DFT results

Calculations on ScInS2 (P63/mmc) (-4.5% biaxial strain in the (0001) plane, other dimensions held) with PET-OMAD-S (machine-learned potential) yield an elastic strain energy of 34.81 meV per atom and a ⟨σ∥⟩ (tension positive) of -6.337 GPa.
With rVV10, we obtain for PtSSe (R-3m) (shear strain of +3.6% between the [1-100] and [0001] directions) an elastic strain energy of 0.704 meV per atom and a shear component of the stress tensor of 0.240 GPa.
Calculations on Mg2SSe (I-42d) (under biaxial strain of -2% in the (001) plane) with r2SCAN yield an elastic strain energy of 3.380 meV per atom and a ⟨σ∥⟩ (tension positive) of -1.127 GPa.
Calculations on Hf2Ge (I4/mcm) (+1% strain along [110], no Poisson relaxation) with PET-MAD-S 1.6 (machine-learned potential) yield an elastic strain energy of 1.252 meV per atom and a uniaxial stress σ (positive in tension) of 2.145 GPa.